Simulation summary

amorphous SiO2 with 4.1 OH groups/nm², C atom (in C3H7O2V; bonded to 3 H and C; one of 2 alike) of the adsorbed product of the step O-H* + O-VO(OiPr)2* → (O)2VO(OiPr)* + iPrOH (earlier: VO(OiPr)3 binds at O-H and loses OiPr as iPrOH), coverage = 0.69/nm2 / r²SCAN+rVV10 (remark: one small patch, and a learned potential made the glass; the surface is metastable, as it has a lower form; the product may have lower forms) / bond length C-H 1.09 Å / bond length C-C 1.51 Å / height above the adsorbate-free surface's top heavy atom 2.4 Å
bare Cu(111) surface, C atom (bonded to 3 H and O) of intact adsorbed OCH3, coverage = 1.14/nm2 / r²SCAN+rVV10 / bond length C-H 1.09 Å / bond length C-O 1.43 Å / height above the adsorbate-free surface's top heavy atom 2.7 Å
bare β-Ga2O3(010), C atom (in CH3; bonded to 3 H, and to Ga of the surface) of reacted AlMe2Cl (split into CH3AlCl (on Ga and O) and CH3 (on Ga)), coverage 0.73 per nm² / r²SCAN+rVV10 (remark: the surface is metastable, as it has a lower form; other products may be lower) / bond length C-H 1.09 Å / bond length C-Ga (to the surface) 1.94 Å / height above the adsorbate-free surface's top heavy atom 1.8 Å
bare Mo(110) surface, C atom (bonded to 3 H and C; one of 8 alike) of intact adsorbed Ta(NtBu)(NEt2)3, coverage = 0.65/nm2 / r²SCAN+rVV10 / bond length C-H 1.09 Å / bond length C-C 1.54 Å / height above the adsorbate-free surface's top heavy atom 4.7 Å
hydroxylated monoclinic ZrO2(-111) surface (4.5 bridging OH/nm²), C atom (bonded to H, 2 C and Mg; one of 5 alike) of intact adsorbed MgCp2, coverage = 0.75/nm2 / r²SCAN+rVV10 (remark: partly dissociated, with a bond stretched by over 18%; a bond of the surface opens) / bond length C-H 1.08 Å / shortest bond length C-C 1.41 Å / longest bond length C-C 1.43 Å / bond length C-Mg 2.32 Å / height above the adsorbate-free surface's top heavy atom 2.4 Å
CoSi2(111) without adsorbates, its outer trilayer consisting of one Co plane between two Si planes, C atom (in CH3In; bonded to 3 H and In) of reacted InMe3 (split into CH3In (on Co and Si), CH3 (on Co and Si) and CH3 (on Si)), coverage = 0.91/nm2 / r²SCAN+rVV10 (remark: other products may be lower) / bond length C-H 1.09 Å / bond length C-In 2.16 Å / height above the adsorbate-free surface's top heavy atom 3.7 Å
bare Ir(111) surface, C atom (in C8H20N2Si; bonded to 3 H and C; one of 6 alike) of reacted SiH2(NHtBu)2 (split into C8H20N2Si (on Ir) and 2 × H (on Ir)), coverage = 0.63/nm2 / r²SCAN+rVV10 (remark: other products may be lower) / bond length C-H 1.09 Å / bond length C-C 1.53 Å / height above the adsorbate-free surface's top heavy atom 5.6 Å
bare θ-TaN(0001), ending in Ta, C atom (in C2H6Si; bonded to 3 H and Si) of reacted SiMe3Cl (split into C2H6Si (on Ta), CH3 (on Ta) and Cl (on Ta)), coverage 1.12 per nm² / r²SCAN+rVV10 (remark: the surface is metastable, as it has a lower form; other products may be lower) / bond length C-H 1.09 Å / bond length C-Si 1.88 Å / height above the adsorbate-free surface's top heavy atom 3.7 Å